Simulation summary

With GGA-PBEsol, we obtain for InGaBi2 (P-4m2) (remark: doubtful) a D(E) averaged from about 0.2 eV below to about 0.2 eV above E_F of 0.115 states/eV per atom.

Calculations on CoNiSi2 (P21) with DFT-LDA yield a D(E) averaged from about 0.2 eV below to about 0.2 eV above E_F of 0.401 states/eV per atom.